Calculated properties

threefold-coordinated Si atom with one dangling bond and three Si neighbours, near the interface between HfSiO<sub>4</sub> and Si(001), 0.6 Å into the Si from interface 1, the upper (001) face of Si against HfSiO4, total charge +1, reaction: Si-H → bare Si + H in a nearby bond by HSE06 + transition-state theory with a kT/h prefactor (remark: one path at one site in one model; this method missed its lab check) -> log10 of the backward rate constant in s⁻¹, including ZPE correction, at 125 °C 1.9, log10 of the backward rate constant in s⁻¹, including ZPE correction, at 400 °C 6.7
trivalent silicon center bonded to one Si and two O atoms near the interface in SiO<sub>2</sub>-covered Si<sub>0.75</sub>Ge<sub>0.25</sub>(110) strained to match Si, 1.4 Å into the amorphous SiO2 from interface 1, total charge 0, reaction: Si• + H2S → Si-SH + H by r²SCAN+rVV10 + transition-state theory with a kT/h prefactor (remark: one path at one site in one model; the bonds that change differ from those named; the released atom ends up bonded, not free; may include a change elsewhere in the stack; not checked against measurements) -> log10 of the backward rate constant in s⁻¹, including ZPE correction, at 125 °C -5.2, log10 of the backward rate constant in s⁻¹, including ZPE correction, at 400 °C 2.4
regular Ga–O bond, near-interface, Al<sub>2</sub>SiO<sub>5</sub> on GaN(0001), 0.1 Å into the amorphous Al2SiO5 from interface 1, the Ga face, (0001), of GaN against Al2SiO5, total charge 0, reaction: Ga-O + H2 → Ga-H + H-O by r²SCAN+rVV10 + transition-state theory with a kT/h prefactor (remark: one path at one site in one model; the products have a lower arrangement; not checked against measurements) -> log10 of the backward rate constant in s⁻¹, including ZPE correction, at 125 °C 10.6, log10 of the backward rate constant in s⁻¹, including ZPE correction, at 400 °C 11.8
dangling bond of O3≡Si• type near the SiO<sub>2</sub>/Si<sub>0.5</sub>Ge<sub>0.5</sub>(001) interface (Si<sub>0.5</sub>Ge<sub>0.5</sub> strained to Si), 3.6 Å into the amorphous SiO2 from interface 2, total charge 0, reaction: Si-H + NH3 → Si-NH2 + H2 by r²SCAN + transition-state theory with a kT/h prefactor (remark: one path at one site in one model; the products have a lower arrangement; not checked against measurements) -> log10 of the backward rate constant in s⁻¹, including ZPE correction, at 125 °C -8.3, log10 of the backward rate constant in s⁻¹, including ZPE correction, at 400 °C 0.6
Si DB backed by three C atoms near the 4H-SiC(1-100)/SiO<sub>2</sub> interface, 0.2 Å into the 4H-SiC from interface 1, total charge 0, reaction: Si• + H2O → Si-OH + H by RPBE + transition-state theory with a kT/h prefactor (remark: one path at one site in one model; the products have a lower arrangement; not checked against measurements) -> log10 of the backward rate constant in s⁻¹, including ZPE correction, at 125 °C 8.3, log10 of the backward rate constant in s⁻¹, including ZPE correction, at 400 °C 10.4
near-interface oxygen vacancy in a-HfO<sub>2</sub>/a-SiO<sub>2</sub>, structural model 2, 1.2 Å into the amorphous SiO2 from interface 1, total charge 0, reaction: Si-Si + HF → Si-F + H-Si by HSE06 + transition-state theory with a kT/h prefactor (remark: one path at one site in one model; an end point may not be fully relaxed; may include a change elsewhere in the stack; the products have a lower arrangement; not checked against measurements) -> log10 of the backward rate constant in s⁻¹, including ZPE correction, at 125 °C -10.7, log10 of the backward rate constant in s⁻¹, including ZPE correction, at 400 °C -0.8
V_O defect in the vicinity of the interface between HfO<sub>2</sub> and the Ga-terminated (001) surface of GaAs, 0.1 Å into the GaAs from interface 1, the upper cation-terminated (001) face of GaAs against HfO2, total charge 0, reaction: the O vacancy + H2 → 2 H on its cations by RPBE + transition-state theory with a kT/h prefactor (remark: one path at one site in one model; the products have a lower arrangement; not checked against measurements) -> log10 of the backward rate constant in s⁻¹, including ZPE correction, at 125 °C 1.3, log10 of the backward rate constant in s⁻¹, including ZPE correction, at 400 °C 6.3
N vacancy near the SiO<sub>2</sub>/Al<sub>0.25</sub>Ga<sub>0.75</sub>N interface, polar faces of Al<sub>0.25</sub>Ga<sub>0.75</sub>N, 3.9 Å into the Al0.25Ga0.75N from interface 1, the metal face, (0001), of Al0.25Ga0.75N against SiO2, total charge +2, reaction: H in the N vacancy → the vacancy + H on a nearby anion by HSE06 + transition-state theory with a kT/h prefactor (remark: one path at one site in one model; the products have a lower arrangement; not checked against measurements) -> log10 of the backward rate constant in s⁻¹, including ZPE correction, at 125 °C 2.5, log10 of the backward rate constant in s⁻¹, including ZPE correction, at 400 °C 7.0